{"compound": "chalcopyrite AgGaS2", "system": "Pd_Ag center, dopant: Pd, 25%", "method": "TASK", "remark": "doubtful", "calculated widest gap near the Fermi level [eV]": 1.193, "experiment": "undoped AgGaS2 (I-42d): band gap = 2.62 eV (298 K)"}
{"compound": "Y2Rh2Zn(100) surface", "space_group": "C2/c, monoclinic", "system": "19.1 Å thick film", "method": "DFT (r2SCAN)", "mean distance to the nearest neighbour [Å]": 2.650, "distance between the film's outermost nuclei [Å]": 17.40, "shortest distance between two atoms [Å]": 2.533}
{"compound": "YGaAl6N8", "space_group": "P-42m", "system": "neutral Cu interstitial, 32-atom cell, from the pure elements", "method": "MACE-MPA-0 (machine-learned potential)", "formation energy [eV]": 4.13}
{"compound": "CsRb3Li4Si2O8", "space_group": "P1", "method": "SevenNet-0+D3(BJ) (machine-learned potential)", "formation energy [eV/atom]": -2.32}
{"compound": "KNi2Te2", "space_group": "Fmmm, orthorhombic", "method": "hybrid DFT (HSE06)", "remark": "doubtful: it relaxed to a cell whose proportions differ from the given one's by over 8%", "density of states within about 0.4 eV of the Fermi level [states/eV per atom]": 0.607}
{"compound": "ScHf3Ir12", "space_group": "P4/mmm", "method": "DFT (PBEsol)", "density of states within about 0.4 eV of the Fermi level [states/eV per atom]": 0.826}
{"compound": "YGaGe", "space_group": "P3m1, trigonal", "method": "HISS", "calculated band gap [eV]": 0.00}
{"compound": "Pt2PdIn4", "system": "(10-11) film, about 7 Å thick (on the ordered crystal's own axes), with Al for the outermost In", "method": "DFT (PBEsol)", "remark": "doubtful", "density of states within about 0.2 eV of the Fermi level [states/eV per atom]": 0.365}
{"compound": "Pt5Pd(110) surface", "space_group": "P4/mmm, tetragonal", "system": "3.9 Å thick film", "method": "PBEsol+DMFT", "largest lasting moment of a d shell in the paramagnet [μB]": 0.078, "largest instantaneous moment of a d shell [μB]": 0.747, "mass enhancement of the quasiparticles": 1.022}
{"compound": "SrMnSi", "system": "(100) surface slab, roughly 10 angstroms thick, using the ordered phase's crystallographic axes", "method": "HSE12", "density of states within about 0.2 eV of the Fermi level [states/eV per atom]": 0.246, "spin polarisation near the Fermi level [%]": 19.78, "largest spin moment on one atom [μB]": 3.705}
{"compound": "RhPd4(10-11) surface", "space_group": "R-3m, rhombohedral", "system": "7.1 Å thick film", "method": "rev-vdW-DF2", "remark": "doubtful: it includes the strain energy of another functional's geometry", "surface energy [J/m2]": 2.04}
{"compound": "BaInGaO4", "space_group": "Imma", "method": "DFT (r2SCAN)", "density [g/cm³]": 6.243, "mean distance to the nearest neighbour [Å]": 2.130, "lattice constant a [Å]": 6.371, "lattice constant b [Å]": 6.818, "lattice constant c [Å]": 9.451, "mean distance from In to its 6 nearest neighbours [Å]": 2.228}
{"compound": "SrMg2Au(110) surface", "space_group": "Cmcm, orthorhombic", "system": "16.4 Å thick film", "method": "BEEF-vdW", "work function [eV]": 3.59}
{"compound": "C15 NbCo2", "space_group": "Fd-3m", "system": "Rh substituting for Nb, 1 in 8", "method": "DFT (r2SCAN)", "spin polarisation near the Fermi level [%]": -15.42, "largest spin moment on one atom [μB]": 1.864}
{"compound": "orthorhombic CuGeO3", "system": "Te_Cu center, 1 of 8 replaced", "method": "rVV10", "remark": "not the ground state", "substitution energy [eV]": 1.26}
{"compound": "ordered In0.25Al0.75N(11-20) surface", "space_group": "R3m, rhombohedral", "system": "6.4 Å thick film", "method": "hybrid DFT (HSE06)", "calculated band gap [eV]": 2.51}
{"compound": "Zr2MoGe6", "space_group": "C222, orthorhombic", "method": "hybrid DFT (HSE06)", "density of states within about 0.4 eV of the Fermi level [states/eV per atom]": 0.248}
{"compound": "Hf2VS3Se3", "space_group": "Cm", "system": "sheet, 2 layers", "method": "HSE12s", "remark": "doubtful: this k-mesh is coarse for a metal", "work function [eV]": 6.68}
{"compound": "MnGa2S2Se2", "space_group": "P1, triclinic", "system": "In_Ga center (site 2 of 2), 1 of 10 replaced", "method": "DFT (PBEsol)", "net spin moment of the cell [μB]": 25, "largest spin moment on one atom [μB]": 4.116}
{"compound": "Sc3RuGa2Zn3", "space_group": "P-62m, hexagonal", "method": "PET-MAD-S 1.6 (machine-learned potential)", "shear modulus (Hill average) [GPa]": 42.42, "Young's modulus (Hill average) [GPa]": 108.9, "elastic constant C11 [GPa]": 124.2, "elastic constant C12 [GPa]": 53.06, "elastic constant C13 [GPa]": 66.32, "elastic constant C33 [GPa]": 138.5}
{"compound": "CuBiO2(010) surface", "space_group": "C2/m, monoclinic", "system": "5.4 Å thick film", "method": "DFT (PBEsol)", "ionization energy [eV]": 4.48}
{"compound": "TiHf5NbC7", "space_group": "Cm, monoclinic", "system": "V_Hf[0] center (site 5 of 5), 42-atom host supercell, chemical potentials taken from the elemental phases", "method": "r2SCAN+D3(BJ)", "remark": "doubtful: it includes the strain energy of another functional's geometry", "formation energy [eV]": 10.27}
{"compound": "YSc2Pd3(110) surface", "space_group": "P4/mmm, tetragonal", "system": "9.4 Å thick film", "method": "r2SCAN+D3(BJ)", "surface energy [J/m2]": 1.46}
{"compound": "Nb14RuPt", "space_group": "Cmmm", "system": "neutral Pt-on-Nb antisite (site 2 of 6), 32-atom cell, from the pure elements", "method": "r2SCAN+SOC", "formation energy [eV]": -1.66}